DFT results

Formula; Symmetry; Case; Functional; Remark; Effective activation energy at 300 °C of diffusion by the Os antisite-vacancy pair, formation plus migration [eV]; Effective activation energy at 300 °C of diffusion by the divacancy, formation plus migration [eV]; Effective activation energy at 300 °C of diffusion by the Al interstitial, formation plus migration [eV]
OsAl; Pm-3m; 0.2 at.% excess Al; RPBE + dilute-defect thermodynamics; "the same calculation in r2SCAN missed its lab check on diffusion in compounds; a lower path may exist; uses lower magnetic states in which it wasn't relaxed"; 6.58; 5.49; 5.30